| Compound | Symmetry | Case | Functional | Remark | Result |
|---|---|---|---|---|---|
| wurtzite beryllia | - | vacant oxygen site next to a vacant oxygen site, lowest-energy configuration for each charge state | hybrid DFT (HSE06) | not checked against measurements | ΔE_form at ε_vol = -1.5% (hydrostatic), q = +2, EF at VBM 65 meV; ΔE_form at ε_vol = +1.5% (hydrostatic), q = +2, EF at VBM -77 meV; strain-induced shift in formation energy under -2% in-plane biaxial strain on (001), q = +2, EF = E_VBM 154 meV; strain-induced shift in formation energy under +2% in-plane biaxial strain on (001), q = +2, EF = E_VBM -72 meV; ΔE_form (-1% strain, uniaxial stress ∥ [100], q = +2, EF at VBM, most stable orientation) 20 meV; ΔE_form (+1% strain, uniaxial stress ∥ [100], q = +2, EF at VBM, most stable orientation) -11 meV |
| hydrogenated a-SiCN containing 21 atom % H (Si46N32C26H28 supercell) | - | reaction Si-N + NH3 → Si-NH2 + H-N of one molecule with one Si-N bond, attack on one representative Si center with 1 H, 2 N and 1 C neighbors, breaking its 1.73 Å bond to the N that bridges 3 Si at 123° and 126° to that bond | PBE0-D3(BJ) on r2SCAN+rVV10 geometries | barely checked against measurements; the glass is a bond-switching model; this glass's gap and easiest reactions may be those of defects; probably about 0.2 eV too low, to judge by coupled cluster on molecules; the attacked bond doesn't fully break | reaction barrier measured from the free molecule and the empty glass 2.53 eV |
| adsorbate-free α-Al2O3(0001) | - | ordered monolayer of the phosphonic acid C11H23O3P (R-PO(OH)2 → RPO3H* + H*, R = undec-10-enyl, H* on a surface anion), 2-molecule cell, 3.41 molecules/nm² | BEEF-vdW on rev-vdW-DF2 geometries | not checked against measurements; protons moved, so the layer isn't quite the equation's product; includes a rearrangement of the surface | grafting energy per molecule from the vapour onto the ungrafted surface (favourable when negative) -4.04 eV |
| amorphous In2O3 (a-In2O3) | - | In atom (bonded to 5 O; 2.58 Å from the defect) at interstitial H (charge +1; as a hydroxyl; nearest metals In at 2.6 Å, In at 2.6 Å, In at 2.9 Å, In at 3.0 Å and In at 3.2 Å) | DFT (r2SCAN) | such values missed their lab check, which had only other elements; a learned potential made the glass | C_Q(¹¹⁵In) 165 MHz; asymmetry parameter of the nuclear quadrupole interaction 0.81 |
| ZrO2 (polar orthorhombic, No. 29) doped with Y and Ta on 3.12% and 3.12% of the cation sites respectively | - | zero stress, single Zr30YTaO64 SQS, single domain, axis 1 ∥ long axis, axis 3 ∥ P (fluorite reference) | DFT (PBEsol) | not checked against measurements | piezoelectric tensor element e33 -1.58 C/m²; piezoelectric tensor element e31 -1.65 C/m²; piezoelectric tensor element e32 -1.78 C/m²; piezoelectric tensor element e15 -0.26 C/m²; piezoelectric tensor element e24 0.79 C/m² |
| gaseous PtO(OH)2⁺ | - | doublet, cation of: dihydroxooxoplatinum | ωB97X-D3(BJ) | - | ZPVE 0.856 eV; min. harmonic vib. freq. 199 cm-1; maximum harmonic vibrational wavenumber 3689 cm-1 |
| monoclinic HfO2 (P21/c) alloyed with Ti at 25% of the metal sites | - | σ = 0, single SQS configuration, Hf24Ti8O64 | DFT (LDA) | - | one third of the trace of the static dielectric tensor at fixed strain 21.4; lowest principal static κ at fixed strain 16.3; intermediate principal clamped static permittivity ε^S 22.4; largest principal static εr at constant strain 25.4 |
| SnO2 (P42/mnm) with Nb on 4.17% of the Sn sites (1.1×10²¹ cm⁻³) | - | periodic array of neutral dopants, at the undoped r2SCAN lattice, no spin-orbit coupling | HSE06 on r2SCAN geometries | not checked against measurements | mean energy of the lowest majority-spin Nb d level in the conduction band (above the valence band edge) 2.94 eV; bottom of the lowest majority-spin Nb d level in the conduction band (above the valence band edge) 2.93 eV; top of the lowest majority-spin Nb d level in the conduction band (above the valence band edge) 2.94 eV; electron filling of the lowest-lying majority-spin niobium d level within the conduction band 100 %; share on Nb of the lowest majority-spin Nb d level in the conduction band 76 % |
| cubic ruthenium aluminide (RuAl) | Pm-3m | freestanding 0.75 nm thick membrane with (100) surface orientation, made, 5 atomic planes, Al termination on each side, ordered O adsorption on the top surface at 5.6 atoms nm⁻², [010] transport at 300 K, from projections onto atom-centered spheres | DFT (r2SCAN) | - | relative contribution of adsorbed oxygen to the ballistic conductance 4.5 %; relative contribution of atomic layer 1 from the top (aluminum) to the ballistic conductance 2.3 %; relative contribution of atomic layer 2 from the top (ruthenium) to the ballistic conductance 54.8 %; relative contribution of atomic layer 3 from the top (aluminum) to the ballistic conductance 1.4 %; relative contribution of atomic layer 4 from the top (ruthenium) to the ballistic conductance 35.0 %; relative contribution of atomic layer 5 from the top (aluminum) to the ballistic conductance 2.1 % |
| α-aluminum trifluoride | R-3c | interstitial zinc | r2SCAN with HSE06 band edges | a lower state may be missing; the host's gap may be too narrow | (+1/0) level relative to the valence band maximum 7.29 eV; (+1/0) level's depth below the conduction band minimum 3.22 eV |
| gaseous HfCl(OEt) | - | name: chloro(ethoxo)hafnium | B2GP-PLYP-D3(BJ)//ωB97X-D3(BJ) | not checked against measurements; the spin-orbit correction may lower a closed shell slightly too much | IE_v 7.22 eV; first adiabatic ionization energy 6.73 eV; electron affinity (vertical) 0.52 eV; adiabatic electron affinity (AEA) 0.68 eV |
| amorphous Cu80Al20 | - | melt-quenched | DFT (PBEsol) | one sample is partly crystalline; a learned potential made the glass | typical nearest-neighbour Al–Al separation 2.84 Å; typical Al–Cu distance (closest Cu to each Al) 2.42 Å; typical nearest-neighbour Cu–Cu separation 2.41 Å |
| the reaction SiBrI2* → SiI2* + Br* on Si-terminated tetragonal WSi2(112) | - | - | harmonic transition-state theory on optB88-vdW//rev-vdW-DF2 | the same calculation in rev-vdW-DF2 missed its lab check on barriers; a pose with a barely broken bond is lower; the saddle has no imaginary mode on a rigid slab | log₁₀(k_−1/s⁻¹), reverse step, per site with θ = 1 for each reacting adsorbate, T = 300 °C 6.6 |
| low-density non-crystalline InGaZnO4 (mass density 5.24 g/cm³) | - | O atom (bonded to 1 In and 2 Zn; 3.67 Å from the defect) at interstitial H (charge +1; as a hydroxyl; nearest metals Zn at 2.4 Å, Zn at 2.5 Å, In at 2.7 Å, Ga at 3.5 Å and In at 3.6 Å) | DFT (r2SCAN) | not checked against measurements; a learned potential made the glass; without the cell's charged background, about 0.2 eV higher per unit of positive charge; with the core hole its sign may differ | initial-state chemical shift of the O 1s binding energy from its mean in the defect-free film 0.06 eV; O 1s binding energy shift in the initial-state approximation, relative to the same atom without the defect 0.10 eV |
| hydrogen-covered Si0.75Ge0.25 (001) surface with 2×1 periodicity, apart from the reaction site, with in-plane lattice constrained to silicon (ε = −1.0%) | - | reaction Cl* + H* → HCl(g) (recombinative desorption) at the two atoms of one dimer (Si-Cl and Si-H), surface supercell of 2.36 nm² | r2SCAN+rVV10 | one random arrangement of the alloy; the saddle may be that of another motion | ZPE correction to Ea -0.05 eV |
| bare NiO(100) | - | reaction Ni* + AlCl3(g) → [1 Al in Ni's place, with 1 Cl adsorbed]* + NiCl2(g) at a top Ni atom (originally bonded to 5 O), 1.38 nm² cell | ωB97M-V//r2SCAN+rVV10 | not checked against measurements | energy change of the conversion reaction -1.14 eV |